## FeCo2Sb in I4/mmm
CHGNet 0.3.0 (machine-learned potential) results
remark: without LO-TO splitting
ω_max(Γ): 171 cm^-1

## CrGe2 in P6222
DFT-PBEsol results
cell volume per atom: 13.5 Å^3/atom